Calculated properties

formula	system	method	remark	result
F-exchanged α-quartz SiO<sub>2</sub>(0001) (9.7 geminal silanols per nm², 6.3 OH→F exchanges per nm²)	one impact of a neutral 50 eV Ar atom, incident along the normal, aimed at a point 0.1 Å from the highest Si atom, on a line that passes 1.10 Å from F 0.1 Å above the top and 1.50 Å from O 0.4 Å below the top, slab at 0 K	r²SCAN molecular dynamics	one trajectory, not a mean	maximum recoil energy of any O target atom 7.90 eV; maximum recoil energy of any H target atom 0.61 eV; maximum recoil energy of any F target atom 13.15 eV
hydroxylated monoclinic HfO2(-111), with 2.3 terminal OH, 2.3 bridging OH and 2.3 H2O per nm²	one impact of a neutral 50 eV Ar atom, incident along the normal, aimed at a point 0.1 Å from the highest Hf atom, on a line that passes 1.78 Å from O 1.0 Å below the top and 0.10 Å from Hf 2.1 Å below the top, slab at 0 K	r²SCAN molecular dynamics	the pseudopotentials make the closest collision's repulsion too high; the total energy wasn't well conserved; one trajectory, not a mean	maximum recoil energy of any O target atom 5.21 eV; maximum recoil energy of any Hf target atom 24.59 eV; maximum recoil energy of any H target atom 0.50 eV